Within r2SCAN on HSE06 geometries, Sr_Zr in m-ZrO2 (charge -1, spin 1/2, about C1 symmetry, nucleus: Zr with 7 O at 2.05 to 2.25 Å, 3.14 Å from the atom with the most spin) (remark: this charge is never the stable one; the isotropic part is numerically unsure by about 3 MHz; the isotropic part lacks core polarization; in a test radical the isotropic part was over 25% off the all-electron value) is found to have an isotropic ⁹¹Zr HFCC of 4.18 MHz.